HSE06 on r2SCAN geometries gives an O atom (bonded to 2 In, 1 Ga and 1 Zn; 3.79 Å from the defect) at an O vacancy (charge +2; the missing O was bonded to 1 In, 1 Ga and 2 Zn; nearest metals Ga at 2.0 Å, Zn at 2.1 Å, Zn at 2.2 Å, In at 2.4 Å and Ga at 3.5 Å) in am-InGaZnO₄ (remark: such values missed their lab check; a learned potential made the glass) an oxygen-17 quadrupolar coupling C_Q of -2.77 MHz.